* gas-phase reaction Si(CH3)3(OCH3) + HOSiH2OSiH2OH → Si(CH3)3(OSiH2OSiH2OH) + CH3OH, second reactant: a molecular model of a pair of neighbouring silanols; surface modeled: silica: transition-state theory with Eckart tunneling on PW6B95-D3(BJ)//ωB97X-D3(BJ) (remark: not checked against measurements; a proton relay through the neighboring OH wasn't searched, and can be far lower) log10 of the bimolecular rate constant in cm³/(molecule·s) at 100 °C (high-pressure limit) -29.7, log10 of the bimolecular rate constant in cm³/(molecule·s) at 200 °C (high-pressure limit) -27.0, log10 of the bimolecular rate constant in cm³/(molecule·s) at 300 °C (high-pressure limit) -25.2, log10 of the bimolecular rate constant in cm³/(molecule·s) at 400 °C (high-pressure limit) -23.9